{"formula": "c-elemental silicon", "case": "complex formed by a substitutional Sb impurity and a substitutional C impurity (Sb_Si–C_Si), charge 0, spin 1/2, about C3v symmetry, nucleus: Si with 1 C at 1.94 Å and 3 Si at 2.36 to 2.41 Å, 1.94 Å from the atom with the most spin, mean of 3 alike", "xc": "DD-PBE0 on HSE06 geometries", "remark": "the isotropic part lacks core polarization", "A_iso(²⁹Si) [MHz]": 7.21, "anisotropic ²⁹Si hyperfine constant b (A∥ = a + 2b) [MHz]": -0.60}